Simulation summary

rutile-type TiO2 with 1 substitutional Mg on the Ti sublattice and 1 vacancy on the O sublattice per 8-formula-unit cell, lowest arrangement found, (110) film clamped to the lattice of SnO2, space group P1 by r2SCAN+rVV10 (remark: not checked against measurements; for one orientation of the dopants) => mean Mg–X distance (X = bonded atom) 2.052 Å, shortest Mg–ligand distance 2.006 Å, ECoN(Mg) 5, max. Mg displacement from ideal site 0.23 Å, mean Ti–X distance (X = bonded atom) 1.909 Å, shortest Ti–ligand distance 1.747 Å
reaction Rh(acac)(CO)* → Rh(acac)* + CO* on Rh(111), acac: acetylacetonate by rev-vdW-DF2 (remark: this method puts whole depositions too far uphill) => energy of reaction with all species adsorbed separately 0.49 eV
inward migration of F at the Mo3Si(110) surface with Si termination, 1.5 F atoms/nm², from its most stable site up to 2.15 Å deep to that 2.15 to 4.3 Å deep by BEEF-vdW on rescaled rev-vdW-DF2 geometries (remark: not checked against measurements) => effective barrier for the overall process, ZPE not included 0.56 eV
anatase (titanium dioxide), Ru_{Ti} center by HSE06 => nearest-neighbour Ru–O distance, charge state -2 2.02 Å, displacement of Ru from the lattice site in charge state -2 0.15 Å